crystal & symmetry & functional & volume per atom [A^3/atom] \\
\hline
cubic Y₃InO₆ & #206 & r2SCAN+rVV10 & 14.4 \\
orthorhombic TiNbAs & #62 & r²SCAN & 16.7 \\